Calculated properties

When the (0 1 0) Sr2ZrSnO6 surface (#14) (8.7-Å-thick slab) is calculated with HISS, the ionisation energy is 7.5 eV.
When the (1 1 0) Sn2GeSi surface (#122) (4.3 Å thick hydrogen-passivated film) is calculated with HSE06, the ionisation energy is 5.3 eV.
When the (0 1 0) NaO2Br surface (#14) (5.7-Å-thick slab) is calculated with WC, the ionisation energy is 4.1 eV.
We ran LDA on the (1 1 0) BaCaCdPAs surface (#36) (12.7-Å-thick slab) and found that its ionisation energy is 3.2 eV.
Measurements on CdTe (F-43m) find an ionisation energy of 5.9 eV (sum of gap and electron affinity). We ran HLE17 on the (0 1 0) cadmium telluride surface (#61) (9.2-Å-thick slab) and found that its ionisation energy is 6.7 eV.
When a (100) film of SrAl2Te4 (about 12 Å thick (on the ordered crystal's own axes), with S for the outermost Te) is calculated with TASK, the ionisation energy is 5.6 eV.
We ran r2SCAN on the (0 0 1) LaO3 surface (#63) (4.2-Å-thick slab) and found that its ionisation energy is 4.9 eV.
When the (001) surface of TiGeO4 (P21/c) (7.4 Å film) is calculated with PBEsol, the ionisation energy is 6.7 eV.
When the (0 1 0) NiSiSe surface (#29) (11.4-Å-thick slab) is calculated with BEEF-vdW, the ionisation energy is 5.5 eV.
When the (100) surface of RbAgO2 (C2/c) (6.5 Å film) is calculated with HISS, the ionisation energy is 4.8 eV.
We ran PBEsol on the (100) surface of Mg2HgZn2Se5 (I-4m2) (4.1 Å film) and found that its ionisation energy is 5.6 eV.
We ran HSE06+D3 on a sheet of ZrS2IBr (P-1) (2 layers) and found that its ionisation energy is 6.7 eV.
When the (1 1 0) tantalum nitride surface (#109) (9.2-Å-thick slab) is calculated with MS0, the ionisation energy is 3.1 eV.
When the (0 0 1) Y2SnTe4 surface (#12) (20.3-Å-thick slab) is calculated with HSE06, the ionisation energy is 5.4 eV.
We ran r2SCAN on the (0 0 1) pyroxene-type BiGaO3 surface (9.9-Å-thick slab) and found that its ionisation energy is 4.6 eV.
When a neutral sulfur antisite on the bismuth site (S_Bi) (3-fold site) in a sheet of Bi2Sb2S3Se3 (30-atom supercell) is calculated with HSE06 (remark: doubtful), the ionisation energy is 6.1 eV.